non-crystalline HfO$_{2}$ carrying 6.7 OH per nm² of surface, F atom (in C5HF6O2; bonded to C; one of 6 alike) of reacted hexafluoroacetylacetone (enol) (split into C5HF6O2 (on Hf) and H (on O)), adsorbate coverage of 0.84 per nm²
functional: PBEsol ΔSCF on r²SCAN+rVV10 geometries
remark: not checked against measurements; one small patch, and a learned potential made the glass; other products may be lower
shift in fluorine 1s binding energy from that of fluorine bonded to carbon in Hhfac vapor at 1.34 Å from the neighboring heavy atom: -1.96 eV

hydroxylated α-Al$_{2}$O$_{3}$(0001) slab carrying 15.3 bridging OH groups per square nanometer of surface, F atom (in F4HMoO; bonded to Mo) of the adsorbed product of the step O-MoF5* + H2O → O-MoF4(OH)* + HF (earlier: MoF6 binds at O-H and loses F as HF), adsorbate coverage of 0.73 per nm²
functional: HSE06 ΔSCF on r²SCAN+rVV10 geometries
remark: not checked against measurements; the product may have lower forms; less sure, as electrons probably drifted into a level that the hole pulls down
F 1s BE shift (reference: F attached to Mo in MoF$_{6}$ vapor): -4.37 eV